Calculated properties

band alignment (HSE06, as a correction to r²SCAN+rVV10) gives the (001) surface of SnS2 in P42/nmc a limiting barrier from rutile TiO2 by HSE06 of -1.55 eV, a barrier for holes from rutile TiO2 by HSE06 of -1.55 eV and a barrier for electrons from rutile TiO2 by HSE06 at the most stable face of 0.24 eV.
band alignment (HSE06, as a correction to r²SCAN+rVV10) predicts that the (001) surface of GeSe2 in P42/nmc has a limiting barrier from rutile TiO2 by HSE06 of -2.85 eV, a barrier for holes from rutile TiO2 by HSE06 of -2.85 eV and a barrier for electrons from rutile TiO2 by HSE06 at the most stable face of 0.61 eV.
band alignment (HSE06, as a correction to r²SCAN+rVV10) gives a (001)-oriented monoclinic O₆Se₂Te surface in P2₁/c, monoclinic (remark: the crystal distorts in a learned potential) a limiting barrier from rutile TiO2 by HSE06 of -1.99 eV, a barrier for holes from rutile TiO2 by HSE06 of -1.99 eV and a barrier for electrons from rutile TiO2 by HSE06 at the most stable face of 1.36 eV.
band alignment (HSE06, as a correction to r²SCAN+rVV10) predicts that the (010) surface of Te2SO7 in Pmn21 has a limiting barrier from rutile TiO2 by HSE06 of 0.78 eV, a barrier for holes from rutile TiO2 by HSE06 of 0.86 eV and a barrier for electrons from rutile TiO2 by HSE06 at the most stable face of 0.78 eV.
band alignment (HSE06, as a correction to r²SCAN+rVV10) predicts that a (110)-oriented cubic ordered ZnTe₀.₇₅Se₀.₂₅ surface in P4̄3m, cubic has a limiting barrier from rutile TiO2 by HSE06 of -2.61 eV, a barrier for holes from rutile TiO2 by HSE06 of -2.61 eV and a barrier for electrons from rutile TiO2 by HSE06 at the most stable face of 1.37 eV.
band alignment (HSE06, as a correction to r²SCAN+rVV10) gives a (110)-oriented monoclinic Cu₃SSe₂TaTe surface in Cm, monoclinic a limiting barrier from rutile TiO2 by HSE06 of -3.49 eV, a barrier for holes from rutile TiO2 by HSE06 of -3.49 eV and a barrier for electrons from rutile TiO2 by HSE06 at the most stable face of 2.23 eV.
band alignment (HSE06, as a correction to r²SCAN+rVV10) predicts that a (102̄)-oriented monoclinic Cd₂Cl₃Te surface in P2₁/c, monoclinic has a limiting barrier from rutile TiO2 by HSE06 of -1.27 eV, a barrier for holes from rutile TiO2 by HSE06 of -1.27 eV and a barrier for electrons from rutile TiO2 by HSE06 at the most stable face of 1.03 eV.
band alignment (HSE06, as a correction to r²SCAN+rVV10) predicts that the (110) surface of Zn3BeSe4 in P-43m has a limiting barrier from rutile TiO2 by HSE06 of -2.00 eV, a barrier for holes from rutile TiO2 by HSE06 of -2.00 eV and a barrier for electrons from rutile TiO2 by HSE06 at the most stable face of 1.76 eV.
band alignment (HSE06, as a correction to r²SCAN+rVV10) gives a (0001)-oriented trigonal Bi₂O₆Sr surface in P3̄1m, trigonal (remark: about 1.1 eV more on a face of like energy) a limiting barrier from rutile TiO2 by HSE06 of -1.75 eV.
band alignment (HSE06, as a correction to r²SCAN+rVV10) predicts that a (102̄)-oriented monoclinic Cl₃Hg₂Te surface in P2₁/c, monoclinic has a limiting barrier from rutile TiO2 by HSE06 of -0.84 eV, a barrier for holes from rutile TiO2 by HSE06 of -0.84 eV and a barrier for electrons from rutile TiO2 by HSE06 at the most stable face of 0.47 eV.